Computed values

Calculations on the band of the Si-O stretch of OH bonded to Si (mixed with the motion of the slab's own bonds; bend of OH bonded to Si; the higher in wavenumber of 2 such; 6 modes per cell) at the reacting site after the step O-SiMe3* + BCl3 → O-BCl2* + SiMe3Cl (earlier: SiMe3(NMe2) binds at O-H and loses NMe2 as HNMe2) on hydroxylated α-cristobalite SiO2(101) (single silanols, 4.9 OH/nm²) (computational cell 1.6 nm² in area) with DFT (PBEsol) (remark: such values missed their lab check in r2SCAN+rVV10; the product may have lower forms) yield a harmonic wavenumber (intensity-weighted mean) of 955 cm-1.